Calculated properties

## Pb5SnS2Te4 in #8
r²SCAN results
harmonic average of the effective mass of holes over crystal directions: 0.170 m0

## AcZn2PAsN3 in Cm
r²SCAN results
remark: doubtful
harmonic average of the effective mass of holes over crystal directions: 0.389 m0

## Zn3BeSTe3 in #160
mTASK results
harmonic average of the effective mass of holes over crystal directions: 0.380 m0

## Na2AlF5 in P4/mmm
sX-LDA results
remark: doubtful
harmonic average of the effective mass of holes over crystal directions: 2.771 m0

## CIn4Cl6O in #160
HSE06+D3(BJ) results
remark: doubtful
harmonic average of the effective mass of holes over crystal directions: 1.043 m0

## calcium disulfide (CaS2) in #71
N12 results
harmonic average of the effective mass of holes over crystal directions: 0.514 m0
Hill shear modulus: 15.98 GPa
Hill-averaged Young's modulus: 43.22 GPa
VRH Poisson's ratio: 0.352
speed of sound (longitudinal, polycrystalline): 5.238 km s⁻¹

## ordered TiPtSn0.75Si0.25 in #25
r²SCAN results
remark: doubtful
harmonic average of the effective mass of holes over crystal directions: 0.700 m0

## ordered In0.25Ga0.25Al0.5As0.25P0.25Sb0.5 in #1
DFT-LDA results
harmonic average of the effective mass of holes over crystal directions: 0.141 m0
maximum zone-centre phonon frequency ω_max of the modelled cell: 374.3 cm⁻¹